Q: What does rev-vdW-DF2 give for adsorbed CH₃C(N)NH₂ on Co(0001)?
A: The nearest surface Co distance from adsorbate N is 1.90 Å, the C–H bond length in the adsorbate is 1.10 Å, the C-C bond length of the adsorbed species is 1.50 Å, the max. C-N bond length (adsorbate) is 1.35 Å and the max. N-H bond length (adsorbate) is 1.02 Å.